DFT results

With r2SCAN meta-GGA, we obtain for Sc2InGaSe6 [R3] (+3% biaxial strain in the (0001) plane) a strain energy per atom of 15.54 meV per atom and an average in-plane stress (tensile positive) of 3.384 GPa.
Calculations on a nanosheet of Mo2ReS3Se3 (-0.75% biaxial strain in its plane) with r2SCAN meta-GGA yield a strain energy per atom of 1.870 meV per atom and an average in-plane stress σ_2D (+ tensile, − compressive) of -1.077 N/m.
Calculations on a nanosheet of PbSnS2 (+0.75% biaxial strain in its plane) with PET-MAD-S 1.6 (machine-learned potential) yield a strain energy per atom of 0.668 meV per atom and an average in-plane stress σ_2D (+ tensile, − compressive) of 0.321 N/m.
Calculations on a sheet of InSe (+1% uniaxial strain along a shortest lattice vector) with CHGNet 0.3.0 (machine-learned potential) yield a strain energy per atom of 0.190 meV per atom and a σ_2D (uniaxial, tensile positive) of 0.101 N/m.
Calculations on CrSi2-type HfSn2 (+1.2% biaxial strain in the (0001) plane) with PET-OMat-S (machine-learned potential) yield a strain energy per atom of 2.914 meV per atom and an average in-plane stress (tensile positive) of 1.642 GPa.
Calculations on CdIn2Se4 [I-42m] (+1.2% biaxial strain in the (001) plane) with GGA-PBEsol yield a strain energy per atom of 1.198 meV per atom and an average in-plane stress (tensile positive) of 0.603 GPa.
With PET-OMat-S (machine-learned potential), we obtain for Hf3Nb2N5 [R-3m] (+1% uniaxial strain along [1-100]) a strain energy per atom of 0.993 meV per atom and a longitudinal stress in uniaxial tension (+) or compression (−) of 2.653 GPa.
Calculations on TaMo [Pm-3m] (+3.6% shear strain between [001] and [110]) with GGA-PBE (remark: doubtful) yield a strain energy per atom of 3.331 meV per atom.
With GGA-PBEsol, we obtain for TaSbO5 [Pm] (-4.5% biaxial strain in the (001) plane) a strain energy per atom of 56.24 meV per atom and an average in-plane stress (tensile positive) of -12.08 GPa.
Calculations on a nanosheet of MoSe2 (-1% biaxial strain in its plane) with GFN1-xTB (tight binding) yield a strain energy per atom of 1.944 meV per atom and an average in-plane stress σ_2D (+ tensile, − compressive) of -0.962 N/m.
With MACE-MPA-0 (machine-learned potential), we obtain for a sheet of ZrS2 (+1.2% uniaxial strain in its plane, at right angles to a shortest lattice vector) a strain energy per atom of 1.214 meV per atom and a σ_2D (uniaxial, tensile positive) of 0.815 N/m.
Calculations on Ru4CoNiAl6 [Cmmm] (+1% biaxial strain in the (001) plane) with GGA-PBEsol yield a strain energy per atom of 2.664 meV per atom and an average in-plane stress (tensile positive) of 3.252 GPa.
With PBE+rVV10L, we obtain for 2H-WTe2 [P63/mmc] (-1.5% biaxial strain in the (0001) plane) a strain energy per atom of 5.659 meV per atom and an average in-plane stress (tensile positive) of -2.417 GPa.
Calculations on MnFePdNi5 [Immm] (+1.2% biaxial strain in the (010) plane) with MACE-MPA-0 (machine-learned potential) yield a strain energy per atom of 3.953 meV per atom and an average in-plane stress (tensile positive) of 4.336 GPa.
With rev-vdW-DF2, we obtain for Mo4S2SeTe5 [P3m1] (+2% uniaxial strain along [11-20], other dimensions held) a strain energy per atom of 3.619 meV per atom and a longitudinal stress in uniaxial tension (+) or compression (−) of 2.701 GPa.
With rigid-ion Morse (force field), we obtain for rutile SnO2 (-0.75% biaxial strain in the (110) plane) a strain energy per atom of 2.197 meV per atom and an average in-plane stress (tensile positive) of -3.996 GPa.